Simulation summary

vdW-DF-cx run on CuCoNiO4 in Imma, Cl substituting for O (next to 1 Co, 1 Cu and 2 Ni), 1 in 16 (remark: doubtful: it includes the strain energy of another functional's geometry) finished: substitution energy E_sub = 2.11 eV
r2SCANh run on MgZnGeSiAs4 in I-4 finished: calculated bandgap = 1.84 eV